Calculated properties

Within HSE06, a Ga<sub>Al</sub> center (next to 5 Al, 4 Ni, 4 Ru and 1 Ti) in TiRu<sub>2</sub>NiAl<sub>2</sub> (P4mm) (1 in 8) is found to have a substitution energy of 0.57 eV.